DFT results

r2SCAN gives the Sn_Al defect (site 1 of 2) in Al4Hf2ZrC6 in R-3m (on 1 of 16 sublattice sites) a N(E) within ~0.4 eV of E_F of 0.113 states/eV per atom.
PBEsol predicts that Mn substituting for Cr in Cr in Im-3m (1 in 32) (remark: doubtful) has a N(E) within ~0.4 eV of E_F of 0.715 states/eV per atom, a total spin moment m_s of the cell of 0.098 Bohr magnetons and a largest atomic spin magnetic moment of 0.705 Bohr magnetons.